{"compound": "near-interface Si dangling bond (back bonds: 2 Si, 1 O) in HfSiO₄ on Si(001)", "system": "0.7 Å into the Si from interface 1, the upper (001) face of Si against HfSiO4, total charge +1, reaction: Si-H + H in a bond of the channel → bare Si + H2", "method": "HISS", "remark": "one path at one site in one model; the reactants have a lower arrangement; the same calculation in HSE06 missed its lab check", "EIS − [E(DB⁰) + E(H₂, gas) + E(h⁺ at Si VBM)] [eV]": -0.82}